Simulation summary

CaNiScO4 (C2/c) by r²SCAN+U (remark: the magnetic order is undecided) -> total magnetic moment per atom 0.00 μB/atom
hexagonal CuMoN₂ (P6₃/mmc) by DFT (r2SCAN) -> total magnetic moment per atom 0.17 μB/atom